When Pd₄CdSc (space group F-43m) is calculated with mBEEF, the DOS within ~0.2 eV of E_F is 0.386 states/eV per atom. When LuHfZr2 (space group Cmmm) is calculated with BLYP, the DOS within ~0.2 eV of E_F is 1.393 states/eV per atom and the average v_F is 4.112 10⁵ m/s.